DFT results

Calculations on the (21-30) surface plane of DyFe4Be (P6/mmm) with r2SCAN meta-GGA yield a surface energy of 2.06 J/m².